Calculated properties

compound & case & method & remark & O K-edge XANES onset energy at σ = 0.25 Mb [eV] & centre of gravity of the oxygen K-edge X-ray absorption spectrum over 528–548 eV [eV] & position of the 1st of 3 absorption peaks at the O K edge [eV] & O K-edge NEXAFS peak energy (2nd peak out of 3) [eV] & O K-edge photoabsorption peak location (no. 3 of 3) [eV] \\
\hline
am-InGaZnO4 & O atom (neighbours Ga at 1.90 Å (which has 4 O), Zn at 2.14 Å (4 O), In at 2.18 Å (4 O), Zn at 2.22 Å (4 O); 2.51 Å from the defect) at an O vacancy (charge +2; the missing O was bonded to 1 Ga and 3 Zn; nearest metals Zn at 2.1 Å, Zn at 2.1 Å, Ga at 2.1 Å, Zn at 2.3 Å and Ga at 3.1 Å), 1 eV broadening, energy scale calibrated to ZnO's measured peak & LAK with a full core hole on r2SCAN geometries & such values missed their lab check; a learned potential made the glass & 531.82 & 538.00 & 534.6 & 536.5 & 543.2 \\